Computed values

compound	symmetry	system	functional	Young's modulus (at small strain) [GPa]
orthorhombic elemental phosphorus	Cmce	black phosphorus structure, a < c < b, uniaxial tension along [010], other stresses relaxed	r2SCAN+rVV10	46